DFT results

According to r2SCAN+rVV10, a surface C atom (bonded to 3 C, and to Si of the adsorbate; 0.1 Å above the adsorbate-free surface's top heavy atom) beside reacted SiH4 (split into SiH3 (on C) and H (on C)) on hydrogen-free diamond(100) (2×1) symmetric-dimer surface (coverage 0.99 per nm²) (remark: other products may be lower) has a lower end of the C–C bond-length range of 1.54 Å, a longest C–C bond of 1.63 Å and a d(C–Si_ads) of 1.91 Å.
According to r2SCAN+rVV10, a C atom (bonded to 2 C and O) of intact adsorbed acetylacetone (enol) on clean Si(111)-(2×2) adatom–rest-atom surface (coverage 0.65 per nm²) (remark: the real surface's full reconstruction is left out; at best metastable, as a reacted form is lower) has a lower end of the C–C bond-length range of 1.34 Å, a longest C–C bond of 1.49 Å, a carbon–oxygen bond length of 1.39 Å and a vertical distance above the highest heavy atom of the adsorbate-free surface of 1.8 Å.